Calculated properties

According to r²SCAN+SOC, Ti5NaSe8 in C2/m, #12 has a N(E) within ~0.4 eV of EF of 0.668 states/eV per atom.

According to HISS, neutral cobalt on the ruthenium site (Co_Ru) in Co2Ru4NbTa in P4/mmm, #123 (simulation box of 32 atoms) has a N(E) within ~0.4 eV of EF of 0.652 states/eV per atom.

At the vdW-DF-cx level, iron replacing nickel (Fe_Ni) (next to 6 Al, 2 Cu and 6 Ni) in Al5CuNi6 in Immm, #71 (Fe doping level: 16.7%) shows a N(E) within ~0.4 eV of EF of 0.547 states/eV per atom.

According to N12, SnGe2 in I41/amd, #141 has a N(E) within ~0.4 eV of EF of 0.093 states/eV per atom.

At the r2SCAN level, Al4Ni5CoTa2 in I4/mmm, #139 shows a N(E) within ~0.4 eV of EF of 0.665 states/eV per atom and a ΔE_mix vs. P4/mmm TaCo3Al2 and P4/mmm TaNi3Al2 of 9.079 meV per atom.

According to PBEsol, Zr substituting for Hf (14-fold site) in Hf6NiGa2 in P-62m (16.7% Zr) has a N(E) within ~0.4 eV of EF of 0.957 states/eV per atom.

At the MN12-L level, boron replacing oxygen (B_O) (next to 1 Al and 2 W) in AlWO4 in Cmmm, #65 (B doping level: 12.5%) shows a N(E) within ~0.4 eV of EF of 0.254 states/eV per atom.

At the N12 level, vanadium replacing hafnium in NiHfP in Pnma, #62 (1/8 substitution) shows a N(E) within ~0.4 eV of EF of 0.538 states/eV per atom.

According to SCAN, Sn3PtSr in Fmm2, #42 has a N(E) within ~0.4 eV of EF of 0.338 states/eV per atom.

At the PBEsol level, copper replacing nickel (Cu_Ni) in Ni4RhSc in F-43m, #216 (1/16 substitution) shows a N(E) within ~0.4 eV of EF of 1.479 states/eV per atom, a spin polarization near the Fermi level of -26.83 %, a net μ_spin per cell of 6.776 Bohr magnetons and a maximum site-projected spin moment of 0.439 Bohr magnetons.

According to HSE06, neutral scandium on the platinum site (Sc_Pt) (5-fold site) in Pt3ScLa2Si4 in P-4m2, #115 (simulation box of 30 atoms) has a N(E) within ~0.4 eV of EF of 0.327 states/eV per atom.

According to rSCAN, Ti3Ni4 in R-3 has a N(E) within ~0.4 eV of EF of 0.795 states/eV per atom.

At the r2SCAN level, tungsten replacing scandium (W_Sc) in ScLaMg6 in P4/mmm, #123 (1/4 substitution) shows a N(E) within ~0.4 eV of EF of 0.572 states/eV per atom.

According to PBEsol, sodium replacing titanium (Na_Ti) (7-fold site) in Ti5Se4 in I4/m, #87 (Na doping level: 10%) has a N(E) within ~0.4 eV of EF of 0.777 states/eV per atom.

At the MS-PBEl level, Mo2Ta2Se7Te in Pm, #6 shows a N(E) within ~0.4 eV of EF of 0.554 states/eV per atom.

According to rev-vdW-DF2, AlNiRuTi in F-43m, #216 has a N(E) within ~0.4 eV of EF of 0.699 states/eV per atom.

According to LAK, Bi2Fr9Sb in Immm, #71 has a N(E) within ~0.4 eV of EF of 0.636 states/eV per atom.

At the AM05 level, copper replacing zinc (Cu_Zn) in Sn2ZnBa in C2/c, #15 (1/8 substitution) shows a N(E) within ~0.4 eV of EF of 0.310 states/eV per atom.

According to PBEsol, Cd substituting for Fe in MnFe2ZnN in P4/mmm (1 in 12) has a N(E) within ~0.4 eV of EF of 0.838 states/eV per atom, a spin polarization near the Fermi level of -21.14 %, a net μ_spin per cell of 22.39 Bohr magnetons and a maximum site-projected spin moment of 1.706 Bohr magnetons.

At the vdW-DF-cx level, a neutral missing titanium atom (v_Ti) (site 2 of 3) in Al9Mo3Ti4 in P4/mmm, #123 (simulation box of 32 atoms) shows a N(E) within ~0.4 eV of EF of 0.657 states/eV per atom.

According to LDA, neutral silicon on the molybdenum site (Si_Mo) in MoWGe2Si2 in P4/mmm, #123 (simulation box of 24 atoms) has a N(E) within ~0.4 eV of EF of 0.318 states/eV per atom.

At the HSE06 level, a neutral missing carbon atom (v_C) (site 1 of 3) in Ge2SiC in Pm, #6 (simulation box of 24 atoms) shows a N(E) within ~0.4 eV of EF of 0.120 states/eV per atom.

According to rev-vdW-DF2, a neutral calcium self-interstitial (Ca_i) in Mg2Ca6N in Fm-3m, #225 (simulation box of 36 atoms) has a N(E) within ~0.4 eV of EF of 0.815 states/eV per atom.

According to optB86b-vdW, aluminum replacing cobalt (Al_Co) (site 2 of 4) in CuCo3 in P-6m2, #187 (Al doping level: 16.7%) has a N(E) within ~0.4 eV of EF of 1.044 states/eV per atom and a maximum site-projected spin moment of 1.527 Bohr magnetons.